## Si5GeC2Sn2 in Cm, No. 8
r2SCAN meta-GGA results
directionally averaged hole effective mass (harmonic mean): 0.200 m_e
ΔE_mix vs. Cm Si5Ge3Sn2 and Cm Si5C3Sn2: 3.845 meV/atom

## KRhF6 (11-20) in R-3m, No. 166, 3.8 Å thick layer
DFT (PBEsol) results
work function φ: 7.6 eV